First-principles data

| formula | space group | system | theory | remark | result |
|---|---|---|---|---|---|
| Cl2 F8 Na1 | C2/c | - | DFT (r2SCAN) | - | me* (DOS) 28 m_e; conduction band effective density of states Nc at room temperature 3.7e+21 per cm³; hole DOS effective mass 32 m_e; Nv at room temperature 4.5e+21 per cm³ |
| C4 Ir1 Sr3 | C2/m | - | DFT (r2SCAN) | - | electric field gradient Vzz at Ir -70.3 ×10²¹ V/m²; EFG asymmetry parameter η at the Ir site 0.19; magnitude of e²qQ/h at the Ir site 1387 MHz; Ir NQR frequency ν_NQR (highest line) 698 MHz |
| Au1 La2 O1 P2 | C2/m | - | HSE06 + SOC | - | undoped thermopower at room temperature with ∇T along the direction of best electrical conduction -297 uV/K; S (undoped, second-best conducting axis, 600 K) 150 uV/K |
| Cu2 S2 Si1 Te2 Zn1 | C2 | - | DFT (r2SCAN) | - | rms vibrational amplitude of S in the a direction at 298 K 0.090 Å; rms displacement u_rms of S along [010] at T = 298 K 0.094 Å; square root of the c-axis mean-square displacement (MSD) of S at 298 K 0.093 Å |
| Ni1 Pd2 | I4/mmm | - | r2SCAN + SOC | - | anisotropy constant K -1.33 MJ/m³; E_MAE -0.34 meV per magnetic atom |
| Mn3 Ru1 Zr2 | P6₃/mmc | - | r2SCAN + SOC | - | local orbital moment on Zr for spin quantisation along the c axis -0.002 Bohr magnetons; local orbital moment on Mn for spin quantisation along the c axis 0.002 Bohr magnetons; mL(Zr) with the spin axis along [0.07 1 0] 0.000 Bohr magnetons; mL(Mn) with the spin axis along [0.07 1 0] 0.009 Bohr magnetons |
| Li₂Se(111)/Bi₂Te₂Se(0001) heterojunction | - | - | r2SCAN+rVV10 with HSE06 band edges | this method missed its lab check | valence band offset of Li₂Se with respect to Bi₂Te₂Se 0.24 eV; conduction band offset of Li₂Se with respect to Bi₂Te₂Se 3.68 eV |
| GaAs/AlAs0.125P0.6875Sb0.1875 on GaAs(001) | - | - | HSE06 + SOC | the electron barrier from the first layer into the second and hole barrier from the first layer into the second missed their lab checks | conduction band offset of AlAs₀.₁₂₅P₀.₆₈₇₅Sb₀.₁₈₇₅ with respect to GaAs -0.122 eV |
| Ti2O(PO4)2 | P-1 | at 300 K | DFT (r2SCAN) | - | wavenumber below which vibrational modes carry 50% of the heat current 57 cm^-1; wavenumber below which vibrational modes carry 90% of the heat current 243 cm^-1 |
| garnet-type calcium scandium germanate | - | at a temperature of 600 K | DFT (r2SCAN) | - | heat-carrier mean free path (median) 24 nm; median heat-carrier speed 3.9 km s⁻¹; median relaxation time τ of the heat carriers 5.7 ps |
| Pd1 S4 Se2 Ta2 | C2/m | n-type carriers | HSE06 + SOC | - | Seebeck coefficient (1e+18 cm⁻³ doping, 900 K) -7 uV/K |
| Bi3 O6 Sc1 | R3̄ | Pb incorporated on the Bi sublattice (Pb_Bi), growth conditions giving the lowest defect formation energy | r2SCAN with HSE06 band edges | - | defect formation energy with EF halfway between the VBM and CBM -0.06 eV |